Computed values

Formula  Space group  Case  Functional  Remark  Lowest phonon resonance frequency (sharp or broad resonance) in the scattering phase shifts [THz]
C (carbon)  Fd-3m  Ba_C center, defect charge of -2  HSE06 (partly with r2SCAN force constants) + T-matrix  not checked against measurements; from a small supercell, whose images affect the defect strongly  4.8
wurtzite gallium nitride  P63mc  B_Ga center, charge state q = 0  PBEsol (partly with r2SCAN force constants) + T-matrix  not checked against measurements; from a small supercell, whose images affect the defect strongly  7.4